{"compound": "orthorhombic IrHfSi", "space_group": "Pnma", "method": "r2SCAN", "density of states at the Fermi level with spin-orbit coupling [per eV per atom]": 0.57, "cohesive energy Ec including the spin-orbit interaction [eV/atom]": 6.85}
{"compound": "tetragonal Fe5NbTi4", "space_group": "P4/mmm", "method": "r2SCAN", "electric field gradient Vzz at Nb [×10²¹ V/m²]": 1.70, "Nb quadrupolar asymmetry parameter ηQ": 0.83, "modulus of the niobium nuclear quadrupole coupling e²Qq/h [MHz]": 13.2, "highest nuclear quadrupole resonance frequency of niobium [MHz]": 2.07}
{"compound": "triclinic C4H12Cu3Mo2N2O10", "space_group": "P-1", "method": "r2SCAN+U+rVV10 shifted to the HSE06 gap", "refractive index n at 26° from [100] (λ = 589 nm)": 1.92, "refractive index at 589 nm for light polarized at 20° to b": 1.96, "n (λ = 589 nm, E at 16° to c)": 2.01}
{"compound": "inverse perovskite PbBa3O", "space_group": "Pm-3m", "method": "r2SCAN+rVV10", "electric field gradient Vzz at Ba [×10²¹ V/m²]": -12.0, "Ba quadrupolar asymmetry parameter ηQ": 0.00, "modulus of the barium nuclear quadrupole coupling e²Qq/h [MHz]": 68.6, "highest nuclear quadrupole resonance frequency of barium [MHz]": 34.3, "electric field gradient Vzz at Pb [×10²¹ V/m²]": 0.00, "electric field gradient Vzz at O [×10²¹ V/m²]": 0.00}